Calculated properties

Q: What does r²SCAN ΔSCF give for a complex of a sulfur dopant on an oxygen site and a strontium dopant on a hafnium site in baddeleyite-type HfO2 (charge +2, on the O site with 3 Hf at 2.04 to 2.14 Å, atom: S with 2 O at 1.65 to 1.66 Å, 4 Hf at 2.47 to 3.28 Å and 1 Sr at 3.00 Å, part of the defect) (remark: such values missed their lab check, which had only other elements)?
A: The core-level S 2p binding-energy shift (relative to S on O's site at charge 0) is 4.96 eV, the initial-state part of the S 2p shift (relative to S on O's site at charge 0) is 4.75 eV and the final-state (screening) part of the S 2p shift (relative to S on O's site at charge 0) is 0.21 eV.

Task: estimate the HSE06 ΔSCF on r²SCAN geometries result for a complex of a sulfur dopant on a phosphorus site and a vacancy on the gallium sublattice in cubic GaP (charge -2, atom: S with 3 Ga at 2.35 Å, part of the defect) (remark: such values missed their lab check, which had only other elements; one k-point can split like atoms by about 0.3 eV).
Answer: core-level S 2p binding-energy shift (relative to S on P's site at charge +1) -1.47 eV

Q: What does r²SCAN ΔSCF give for S on C's site next to S on C's site in C (Fd-3m) (charge 0, atom: S with 1 S at 1.63 Å and 3 C at 1.72 Å, part of the defect) (remark: such values missed their lab check, which had only other elements; one k-point can split like atoms by about 0.3 eV)?
A: The core-level S 2p binding-energy shift (relative to S on C's site at charge +2) is -5.23 eV, the initial-state part of the S 2p shift (relative to S on C's site at charge +2) is -5.07 eV and the final-state (screening) part of the S 2p shift (relative to S on C's site at charge +2) is -0.16 eV.

Task: estimate the r²SCAN ΔSCF result for a complex of a rhenium dopant on a molybdenum site and hydrogen in an interstitial position in 2H-MoS2 (2H polytype, at the measured lattice, charge 0, atom: S with 1 H at 1.39 Å, 2 Mo at 2.45 Å and 1 Re at 2.87 Å, 1.4 Å from the defect) (remark: such values missed their lab check, which had only other elements).
Answer: core-level S 2p binding-energy shift (relative to the perfect crystal) 0.37 eV, initial-state part of the S 2p shift (relative to the perfect crystal) 0.19 eV and final-state (screening) part of the S 2p shift (relative to the perfect crystal) 0.18 eV